Calculated properties

Compound; System; Method; Remark; log10 of the thermal desorption rate constant k_des in s⁻¹ at 200 °C; log10 of the thermal desorption rate constant k_des in s⁻¹ at 300 °C; log10 of the thermal desorption rate constant k_des in s⁻¹ at 400 °C
MoCl₃ adsorbed on the Mo(110) surface; -; detailed balance with unit sticking on rev-vdW-DF2; "this method missed its lab check on binding energies; some starts fell apart, so it may be short-lived"; -33.3; -24.3; -18.1
SiH₃OCH(CH₂N(CH₃)₂)(CH₃)* on NiSi(111) (Ni/Si termination); -; detailed balance with unit sticking on r2SCAN+rVV10//rev-vdW-DF2; "the same calculation in rev-vdW-DF2 missed its lab check on binding energies; some starts fell apart, so it may be short-lived"; 5.0; 7.2; 8.8
MeCpH adsorbed on Rh(111); MeCpH: 1-methylcyclopentadiene; detailed balance with unit sticking on rev-vdW-DF2; this method missed its lab check on binding energies; -6.4; -2.1; 1.0
Cu(hfac)(vtms) adsorbed on Cu(111); hfac: hexafluoroacetylacetonate, vtms: vinyltrimethylsilane, SiC5H12; detailed balance with unit sticking on rev-vdW-DF2; this method missed its lab check on binding energies; 5.1; 7.3; 8.7
SiF₄ on Si-terminated NiSi₂(111); -; detailed balance with unit sticking on rev-vdW-DF2; this method missed its lab check on binding energies; 13.2; 13.4; 13.4
C2H2 adsorbed on Ru(0001); -; detailed balance with unit sticking on r2SCAN+rVV10//rev-vdW-DF2; the same calculation in rev-vdW-DF2 missed its lab check on binding energies; -20.1; -13.6; -9.1
SiCl4 adsorbed on Si-terminated hexagonal MoSi2(10-11); -; detailed balance with unit sticking on rev-vdW-DF2; this method missed its lab check on binding energies; 11.8; 12.4; 12.7
atomic I adsorbed on Si/Ti-terminated C54-TiSi2(131) (axes a < b < c); -; detailed balance with unit sticking on rev-vdW-DF2; this method missed its lab check on binding energies; -19.7; -13.8; -9.7
TiBr4 adsorbed on N/Ti-terminated TiN(100); -; detailed balance with unit sticking on RPBE//rev-vdW-DF2; the same calculation in rev-vdW-DF2 missed its lab check on binding energies; -1.8; 1.6; 4.0
PH₃ on Ni-terminated delta-Ni₂Si(100) (axes b < a < c); -; detailed balance with unit sticking on r2SCAN+rVV10//rev-vdW-DF2; the same calculation in rev-vdW-DF2 missed its lab check on binding energies; -1.9; 1.1; 3.1
CO adsorbed on the Ir(211) surface; -; detailed balance with unit sticking on rev-vdW-DF2; this method missed its lab check on binding energies; -9.7; -5.3; -2.3
SiH₂Br₂ on Si-terminated tetragonal WSi₂(112); -; detailed balance with unit sticking on r2SCAN+rVV10//rev-vdW-DF2; the same calculation in rev-vdW-DF2 missed its lab check on binding energies; 11.8; 12.5; 12.9
Al(Me-amd)I2 adsorbed on Al-terminated θ-CuAl2(001); Me-amd: N,N'-dimethylacetamidinate; detailed balance with unit sticking on optB88-vdW//rev-vdW-DF2; the same calculation in rev-vdW-DF2 missed its lab check on binding energies; -0.6; 3.3; 6.0
Al(CH₃CH(CH₂)CH₃)3* on Al/Ni-terminated NiAl(110); -; detailed balance with unit sticking on r2SCAN+rVV10//rev-vdW-DF2; "the same calculation in rev-vdW-DF2 missed its lab check on binding energies; some starts fell apart, so it may be short-lived"; 4.4; 6.9; 8.6
AlF on Al/Co-terminated CoAl(110); -; detailed balance with unit sticking on r2SCAN+rVV10//rev-vdW-DF2; "the same calculation in rev-vdW-DF2 missed its lab check on binding energies; the slab's lower magnetic state isn't used"; -19.4; -13.3; -9.1
MoCl5 adsorbed on Si-terminated Mo5Si3(110); -; detailed balance with unit sticking on r2SCAN+rVV10//rev-vdW-DF2; the same calculation in rev-vdW-DF2 missed its lab check on binding energies; -23.8; -16.3; -11.1